{"formula": "bilayer of GaSe-type In2SSe (S-In-In-Se from the bottom) in AbbA AbbA stacking", "case": "sites lettered from the bottom, anions in capitals", "xc": "HSE06-D3(BJ) on r2SCAN+rVV10 geometries", "remark": "not checked against measurements; sensitive to the layer spacing, which this method didn't relax", "ΔE vs. AbbA BccB stacking [meV per unit cell]": 131.05}